Sb<sub>2</sub>S<sub>2</sub>Te (space group R3m)
functional: rVV10
lowest optical phonon frequency at Γ (imaginary shown as negative): 35.20 1/cm